Calculated properties

When gaseous NbF5(PMe3) (name: pentafluoro(trimethylphosphine)niobium) is calculated with B2GP-PLYP-D3(BJ)//ωB97X-D3(BJ) (remark: not checked against measurements), the vertical ionisation energy (VIE) is 10.06 eV, the IP_ad (cation is a complex of weakly interacting fragments) is 8.63 eV, the vertical electron affinity is 0.53 eV, the AEA is 1.32 eV and the vertical detachment energy (VDE) of the anion is 1.91 eV.
We ran rev-vdW-DF2//r2SCAN+rVV10 on the reaction 1/2 O2(g) → O(surface) on rearranged form of bare C54-TiSi2(001), after adsorbing 0.6 O per nm² (1.57 nm² cell) (remark: not checked against measurements; a rebuilt layer, which a real surface needn't reach) and found that its cumulative average reaction energy up to this coverage, starting from zero is -4.39 eV.
When a Cr-on-Ga substitution (Cr_Ga) in zincblende GaP (charge 0, spin 3/2, about C3v symmetry, nucleus: Ga with 4 P at 2.36 to 2.38 Å, 3.83 Å from the atom with the most spin, mean of 6 alike) is calculated with DD-PBE0 on HSE06 geometries, the spin-up minus spin-down electron count in the atom's Voronoi cell is 0.007 electrons.
When a free-standing (110) film of 4 cation layers cut from non-polar orthorhombic (Pbcn) Hf0.5Zr0.5O2 (indexed on a 5.0 × 5.7 × 5.2 Å cell, Hf and Zr in alternate planes, with 2 H2O taken up on each face per 39 Å² cell) is calculated with one-shot HSE06 on r2SCAN+rVV10 orbitals and geometries (remark: this method missed its lab check; sensitive to the arrangement of H; the k-mesh can miss a band edge), the ionisation energy from the bulk band edge (mean of both faces) is 8.16 eV.
We ran HSE06-D3(BJ)//r2SCAN+rVV10 on the etch step (*Ge)(*GeH)2GeBr + Br2(g) → (*Ge)(*GeH)GeBr2 + *GeHBr (Br2 breaking the Ge-Ge chain bond) on (110) surface of germanium with one H atop every top-layer Ge atom (cell area 1.36 nm²) (remark: not checked against measurements) and found that its reaction energy relative to the separated reactants, at the most favorable site found is -0.42 eV.
We ran HSE06 on r2SCAN geometries on Na_i at the ⟨c⟩ screw threading dislocation core in AlN in P63mc, no. 186 ([0001] Burgers vector, [0001] line, energetically preferred core among those found, defect–defect distance along the line 10.0 Å) (remark: the same calculation in r2SCAN missed its lab check in Si; the core shifts or is rebuilt, so it depends on the defects' spacing) and found that its binding energy to the dislocation (positive = attractive) at a Fermi level 1.8 eV above the VBM is 3.73 eV and its binding energy to the dislocation (positive = attractive) at a Fermi level 3.94 eV above the VBM is 6.17 eV.
When a C atom (in C12H21O5Ti; bonded to 3 H and O; one of 2 alike) of the adsorbed product of the step O-Ti(C5Me5)(OMe)2* + O3 → O-Ti(OMe)2(C5Me5O3)* (earlier: Ti(C5Me5)(OMe)3 binds at O-H and loses OMe as MeOH) on α-cristobalite SiO2(101) surface with 4.9 single silanol groups per nm² (adsorbed at a surface density of 0.61 × 10¹⁴ per cm²) is calculated with r2SCAN ΔSCF on r2SCAN+rVV10 geometries (remark: its lab check passed, but had no case like this; the product may have lower forms), the C 1s core ionization energy (relative to the vacuum level of the surface with no adsorbate, calibrated using one experimental peak) is 291.83 eV.
When Bi at a substitutional site (Bi_Si) in Si-I (0 charge state, S = 1/2, nearly tetrahedral (Td) symmetry) is calculated with r2SCAN on HSE06 geometries (remark: the cell is far too small for this state), the net spin magnetization summed over all Bi sites is 0.00 electrons and the net spin magnetization summed over all Si sites is 1.00 electrons.
We ran RPBE on diffusion of the pair of substitutional Mn and a vacancy on Al sites along the Σ5 (310)[001] symmetric tilt grain boundary in CsCl-type IrAl (remark: not checked against measurements) and found that its activation energy for migration along [001] is 1.10 eV.
We ran HSE06 on a Mg-on-Si substitution adjacent to a N-on-C substitution (Mg_Si–N_C) in 4H-SiC (4H polytype, charge +1, spin 1, on the hexagonal site of C and the quasi-cubic site of Si, about Cs symmetry, nucleus: Mg with 1 N at 2.04 Å and 3 C at 2.13 to 2.14 Å, part of the defect, 2.13 Å from the atom with the most spin) (remark: the isotropic part lacks core polarization) and found that its ²⁵Mg isotropic hyperfine coupling constant is 11.5 MHz and its b(²⁵Mg) = (A∥ − a)/2 is 1.80 MHz.
When a Sn-on-Hf substitution adjacent to a W-on-Hf substitution (Sn_Hf–W_Hf) in baddeleyite-type HfO2 (global-minimum configuration found for each charge state) is calculated with DD-r2SCAN (remark: the supercell may bias an open shell's anisotropy; not checked against measurements), the lowest eigenvalue of the elastic dipole tensor in charge state 0 (positive for lattice expansion) is -7.1 eV, the intermediate eigenvalue of the elastic dipole tensor in charge state 0 (positive for lattice expansion) is -3.3 eV and the P1 in the 0 charge state (elastic dipole principal values ordered P1 ≥ P2 ≥ P3, positive for dilatation of the crystal) is -2.4 eV.
When a free-standing (101) film of 6 cation layers cut from tetragonal (P42/nmc) Hf0.5Zr0.5O2 (indexed on a 3.6 × 3.6 × 5.2 Å cell, Hf and Zr in alternate planes, with 2 H2O taken up on each face, doped with 1 Ge for Hf per 45 Å² cell, dopants in the outermost cation layer at the face with the higher vacuum level before doping) is calculated with r2SCAN on r2SCAN+rVV10 geometries (remark: the same calculation in r2SCAN+rVV10 missed its lab check), the ΔE_seg(Ge) relative to the middle of the film, < 0 if favorable is -0.286 eV per Ge.
When NH2 adsorbed on Ru/Si-terminated CsCl-type RuSi(110) precovered with 10.3 Si per nm² (0.97 nm² cell) is calculated with rev-vdW-DF2, the minimum adsorbate–surface N–Si distance is 1.73 Å and the r(N–H) within the adsorbate is 1.02 Å.
We ran HSE06-D3//r2SCAN+rVV10 on SiMe3(NMe2) adsorbed on bare anatase TiO2(001) (coverage 0.78 per nm², intact) (remark: not checked against measurements; the clean slab may have lower forms; the real surface's reconstruction is left out) and found that its adsorption energy E_ads (negative = exothermic) is -2.24 eV.
When an O atom (bonded to 1 Ga and 3 Zn; 3.95 Å from the defect) at interstitial H (charge +1; as a hydroxyl; nearest metals Zn at 2.2 Å, Zn at 2.5 Å, Ga at 2.7 Å, Zn at 2.7 Å and Ga at 2.8 Å) in amorphous Ga-Zn oxide (Ga:Zn = 1:1) is calculated with r2SCAN (remark: not checked against measurements; a learned potential made the glass; includes a lasting rearrangement of the glass; without the cell's charged background, about 0.2 eV higher per unit of positive charge; with the core hole its sign may differ), the O 1s binding energy shift in the initial-state approximation, relative to the O mean in the pristine film is 0.30 eV and the initial-state O 1s core-level shift (CLS) from the same atom's binding energy in the pristine structure is 0.04 eV.
We ran PBEsol on HSE06 geometries on interstitial H (charge +1; 5.6 Å into the amorphous HfO2 from the interface; nearest its centre are H at 0.0 Å, O at 1.0 Å and O at 1.8 Å) in a stack of amorphous HfO2 on amorphous In3GaZn2O8 (remark: atoms' shifts narrowly missed their lab check; one small model of the interface) and found that its change in initial-state Hf 4f binding energy caused by the defect at one atom 3.2 Å from its centre is 0.16 eV, its change in initial-state Hf 4f binding energy caused by the defect at one atom 3.3 Å from its centre is 0.25 eV, its change in O 1s binding energy on introducing the defect (initial-state model, single atom, lower in value of 2 kinds of site 3.4 Å from the defect centre) is 0.14 eV and its change in O 1s binding energy on introducing the defect (initial-state model, single atom, higher in value of 2 kinds of site 3.4 Å from the defect centre) is 0.31 eV.
We ran DD-r2SCAN + one-dimensional multiphonon theory with HSE06 coupling on a N-on-O substitution (N_O) in hafnon (HfSiO4) (μ_tot(q = +1) = 0 μB, μ_tot(q = 0) = 1 μB) (remark: one charge is never the lowest (negative U); the same atoms are lower as another defect; the spin is unsure; a lower electronic state was found; one vibration describes it poorly; other routes probably dominate; such values missed their lab check badly, and real capture can be far faster) and found that its direct MPE hole capture cross section at 300 K (initial charge 0) is 3.8e-17 cm².
When an O atom (bonded to 3 In and 1 Ga; 2.69 Å from the defect) at an O vacancy with one H 2.2 Å away (charge -1; as H on metal; the missing O was bonded to 4 In; the metals nearest to the vacant site are In at 1.8 Å, In at 2.0 Å, In at 2.4 Å, In at 2.6 Å and In at 3.7 Å) in amorphous indium gallium zinc oxide with an atomic ratio of In:Ga:Zn = 3:1:1 is calculated with LAK on r2SCAN geometries (remark: such values missed their lab check; a learned potential made the glass; it may ionize in a larger cell; metals trap two of the electrons, and in HSE06 such forms are almost never as stable as charge +1), the oxygen-17 quadrupolar coupling C_Q is -3.15 MHz.
We ran HSE06 on near-interfacial nitrogen vacancy in the Si3N4/Si(111) system (3-coordinated site (all Si) in amorphous Si3N4, 3.2 Å away from interface 1) (remark: one site in one model; shallow levels aren't counted) and found that its stable charge state q for EF = EV (Si) is 1 e and its stable defect charge at the n-type limit of the Si gap (EF = E_CBM) is -1 e.
When a Be-on-Ga substitution adjacent to a Si-on-Ga substitution (Be_Ga–Si_Ga) in beta-Ga2O3 (charge +1, spin 1/2, on the Ga site with 4 O at a mean 1.84 Å and the Ga site with 4 O at a mean 1.84 Å, about Cs symmetry, nucleus: Ga with 6 O at 1.90 to 2.06 Å, 2.06 Å from the atom with the most spin, mean of 2 alike) is calculated with r2SCAN on HSE06 geometries (remark: the isotropic part lacks core polarization; in a test radical the isotropic part was over 25% off the all-electron value), the isotropic hyperfine parameter a(⁶⁹Ga) is -58.4 MHz and the ⁶⁹Ga anisotropic hyperfine parameter b (A∥ = a + 2b) is -1.14 MHz.
When the surface reaction H2O* → OH* + H* over Mo(110) in the presence of 2.3 adsorbed acac groups per nm² (1.75 nm² cell, acac: acetylacetonate) is calculated with harmonic transition-state theory on rev-vdW-DF2 (remark: this method missed its lab check on clean surfaces' barriers; the layer has a lower arrangement that the search missed; the barrier may be too high, as the path starts above the reactants' lowest state; any barrier to entering the layer is left out), the log10 of the unblocked reaction probability per gas-surface encounter at 300 °C (no blocking by the layer) is -0.9.
We ran LAK on r2SCAN geometries on Zn2SnO4 (P4122) containing 7.7×10²⁰ cm⁻³ substitutional Ti on Zn sites (3.12% site fraction) (neutral dopants periodically arranged on sites with 6-fold oxygen coordination, undoped lattice constants from r2SCAN, SOC omitted) (remark: not checked against measurements) and found that its Fermi energy measured from the bottom of the conduction band in the dopant-free host with as many added electrons and a uniform neutralizing background is 0.947 eV.
When an O atom (bonded to 4 In at 2.09 to 2.39 Å) (the lower in coupling of 2 such) in amorphous oxide of In and Zn in the atomic ratio 5:1 (no defects, quench #3) is calculated with LAK on r2SCAN geometries (remark: such values missed their lab check; a learned potential made the glass), the oxygen-17 quadrupolar coupling C_Q is -2.07 MHz.
When N on O's site in theta-Al2O3 in C2/m (on the O site with 3 Al neighbours at a mean 1.79 Å, net spin 0 μB at charge +1 and 1 μB at charge 0) is calculated with HSE06 (remark: a lower electronic state was found; from an extrapolated curve; such barriers missed their lab check, and real ones can be far lower), the height of the crossing point above the initial-state minimum in the configuration coordinate diagram, electron capture at q = +1 is 0.04 eV.